DFT results

Within PBEsol on rescaled r2SCAN geometries, an interstitial fluorine atom (F<sub>i</sub>) in AlTi (P4/mmm, tetragonal) (in equilibrium with F<sub>2</sub> at 1 bar, compound phases excluded) (remark: not checked against measurements; run without spin, though r2SCAN would give the crystal moments; beyond the dilute limit, so only a formal value) is found to have a log₁₀ solubility of F (F/host atomic ratio) at 100 °C of 20.9, a log₁₀ solubility of F (F/host atomic ratio) at 400 °C of 9.6 and a log₁₀ solubility of F (F/host atomic ratio) at 800 °C of 4.5. An interstitial fluorine atom (F<sub>i</sub>) in Ru (P6<sub>3</sub>/mmc, hexagonal) (HF and H<sub>2</sub> partial pressures of 1 bar each, compound formation neglected) was studied in RPBE on rescaled r2SCAN geometries (remark: not checked against measurements), where its log₁₀ solubility of F (F/host atomic ratio) at 100 °C equals -89.6, its log₁₀ solubility of F (F/host atomic ratio) at 400 °C equals -51.8 and its log₁₀ solubility of F (F/host atomic ratio) at 800 °C equals -34.2. An interstitial fluorine atom (F<sub>i</sub>) in Ni<sub>3</sub>Si (Pm-3m, cubic) (in equilibrium with F<sub>2</sub> at 1 bar, compound phases excluded) was studied in r2SCAN+rVV10 on rescaled r2SCAN geometries (remark: not checked against measurements), where its log₁₀ solubility of F (F/host atomic ratio) at 100 °C equals -27.8, its log₁₀ solubility of F (F/host atomic ratio) at 400 °C equals -17.3 and its log₁₀ solubility of F (F/host atomic ratio) at 800 °C equals -12.4. F trapped at a vacancy in Al (Fm-3m) (vacancies in equilibrium, under 1 bar of F2, if no compound forms) was studied in RPBE on rescaled r2SCAN geometries (remark: not checked against measurements; beyond the dilute limit, so only a formal value), where its log₁₀ solubility of F (F/host atomic ratio) at 100 °C equals 25.2, its log₁₀ solubility of F (F/host atomic ratio) at 400 °C equals 12.6 and its log₁₀ solubility of F (F/host atomic ratio) at 800 °C equals 6.8. Within r2SCAN+rVV10 on rescaled r2SCAN geometries, an interstitial fluorine atom (F<sub>i</sub>) in Pd<sub>2</sub>Si (P-62m, hexagonal) (in equilibrium with F<sub>2</sub> at 1 bar, compound phases excluded) (remark: not checked against measurements; beyond the dilute limit, so only a formal value) is found to have a log₁₀ solubility of F (F/host atomic ratio) at 100 °C of 12.6, a log₁₀ solubility of F (F/host atomic ratio) at 400 °C of 5.1 and a log₁₀ solubility of F (F/host atomic ratio) at 800 °C of 1.7. F trapped at a vacancy in Ir (Fm-3m) (vacancies in equilibrium, under 1 bar each of HF and H2, if no compound forms) was studied in DFT-r2SCAN (remark: not checked against measurements), where its log₁₀ solubility of F (F/host atomic ratio) at 100 °C equals -63.8, its log₁₀ solubility of F (F/host atomic ratio) at 400 °C equals -36.8 and its log₁₀ solubility of F (F/host atomic ratio) at 800 °C equals -24.1. Within RPBE on rescaled r2SCAN geometries, an interstitial fluorine atom (F<sub>i</sub>) in TaN (P-6m2, hexagonal) (HF and H<sub>2</sub> partial pressures of 1 bar each, compound formation neglected) (remark: not checked against measurements) is found to have a log₁₀ solubility of F (F/host atomic ratio) at 100 °C of -62.4, a log₁₀ solubility of F (F/host atomic ratio) at 400 °C of -37.1 and a log₁₀ solubility of F (F/host atomic ratio) at 800 °C of -25.3. Within DFT-r2SCAN, an interstitial fluorine atom (F<sub>i</sub>) in Pt (Fm-3m, cubic) (in equilibrium with F<sub>2</sub> at 1 bar, compound phases excluded) (remark: not checked against measurements; run without spin, though r2SCAN would give the crystal moments) is found to have a log₁₀ solubility of F (F/host atomic ratio) at 100 °C of -35.3, a log₁₀ solubility of F (F/host atomic ratio) at 400 °C of -21.3 and a log₁₀ solubility of F (F/host atomic ratio) at 800 °C of -14.8. Interstitial F in CoAl (Pm-3m) (under 1 bar of F2, if no compound forms) was studied in DFT-r2SCAN (remark: not checked against measurements; run without spin, though r2SCAN would give the crystal moments), where its log₁₀ solubility of F (F/host atomic ratio) at 100 °C equals -23.6, its log₁₀ solubility of F (F/host atomic ratio) at 400 °C equals -14.7 and its log₁₀ solubility of F (F/host atomic ratio) at 800 °C equals -10.6. Within r2SCAN+rVV10 on rescaled r2SCAN geometries, F bound to a monovacancy in Mo (Im-3m, cubic) (equilibrium vacancies, 1 bar F<sub>2</sub>, compound formation excluded) (remark: not checked against measurements) is found to have a log₁₀ solubility of F (F/host atomic ratio) at 100 °C of -17.8, a log₁₀ solubility of F (F/host atomic ratio) at 400 °C of -11.2 and a log₁₀ solubility of F (F/host atomic ratio) at 800 °C of -8.1. Interstitial F in Ta2N (P-31m) (under 1 bar each of HF and H2, if no compound forms) was studied in r2SCAN+rVV10 on rescaled r2SCAN geometries (remark: not checked against measurements), where its log₁₀ solubility of F (F/host atomic ratio) at 100 °C equals -35.7, its log₁₀ solubility of F (F/host atomic ratio) at 400 °C equals -22.1 and its log₁₀ solubility of F (F/host atomic ratio) at 800 °C equals -15.8.